Computed values

Within r2SCAN, TaIr5 (space group No. 65) is found to have an electronic density of states near the Fermi level (within about 0.4 eV) of 0.617 states/eV per atom. Within rMS-RPBEl, TiPtIn (space group P63/mmc) is found to have an electronic density of states near the Fermi level (within about 0.4 eV) of 0.687 states/eV per atom. Within r2SCAN, Cr3Sn (space group Pm-3n) is found to have an electronic density of states near the Fermi level (within about 0.4 eV) of 0.906 states/eV per atom. TaMn2B (space group No. 63) was studied in r2SCAN, where its electronic density of states near the Fermi level (within about 0.4 eV) equals 0.693 states/eV per atom.